Calculated properties

mBEEF run on CsTlTcFCl5 (space group #44) (remark: doubtful: it includes the strain energy of another functional's geometry) finished: energy of mixing from Cs2TcFCl5 and Tl2TcFCl5 in the I4mm structure = 7.753 meV/atom